First-principles data

## Ta2Nb3N5 (P-6m2)
PBEsol results
V/N: 10.6 Å³ per atom

## ZrTiMoLi (F-43m)
HSE06 results
calculated VBM–CBM gap: 0.00 eV

## Ba2AlGa3O8 (P1)
r2SCAN results
calculated density: 4.873 g/cm^3
nearest-neighbor distance averaged over all atoms: 1.928 Å
lattice constant a: 5.286 Å
lattice parameter b: 5.321 Å
lattice constant c: 8.878 Å
mean separation ⟨d⟩ between aluminum and its 4 closest neighbors: 1.758 Å

## Cu2HfSe5Sr2 (#12)
MACE-MPA-0 (machine-learned potential) results
lowest zone-centre optic mode frequency (negative when imaginary): 38.22 cm⁻¹

## As2Cd (#98)
LDA results
lowest zone-centre optic mode frequency (negative when imaginary): 48.65 cm⁻¹

## AgAuPdY (#22)
SG4 results
density of states within about 0.4 eV of the Fermi energy: 0.403 states/eV per atom

## LiNbO3-type O3TiZn (#161), -4.5% uniaxial deformation along [0001], cell otherwise fixed
rigid-ion Morse (force field) results
energy difference ΔE with respect to the unstrained lattice: 24.14 meV per atom
uniaxial stress (tension positive): -17.46 GPa

## Hf4O2AsTe (P-6m2)
r2SCAN+D3(BJ) results
calculated VBM–CBM gap: 0.00 eV

## Ti2Ni2GeSi (P4mm)
WC results
remark: doubtful: it includes the strain energy of another functional's geometry
ΔHf: -0.74 eV/atom

## La2Ni2Rh (#71)
PBEsol results
lowest zone-centre optic mode frequency (negative when imaginary): 83.09 cm⁻¹
electron-phonon interaction constant lambda: 0.897
average distance an electron travels between collisions at 300 K: 2.262 nm

## RaAlO6I (P312)
PBEsol results
incompressibility: 97 GPa

## AsBaGaRh2 (#107), ε_biax = -1% in the (100) plane
optB88-vdW results
density of states within about 0.2 eV of the Fermi energy: 0.324 states/eV per atom
energy difference ΔE with respect to the unstrained lattice: 1.613 meV per atom
mean in-plane stress (negative in compression): -1.129 GPa

## Pd4Sn (Cmmm)
LDA results
remark: doubtful: it includes the strain energy of another functional's geometry
ΔHf: -0.24 eV/atom

## AlPd2Y (#194), pressure: 9 GPa
PBEsol results
remark: without LO-TO splitting
ω_max(Γ): 327 cm⁻¹

## InGaSe2 (P3m1), at 2 GPa
HSE06+D3 results
V/N: 25.5 Å³ per atom

## wurtz-stannite Cu2S4SiZn, +1.5% uniaxial deformation along [001]
r2SCAN+D3(BJ)-ATM results
relative permittivity εr (electronic contribution, averaged over directions): 6.706
orientationally averaged refractive index in the long-wavelength limit: 2.590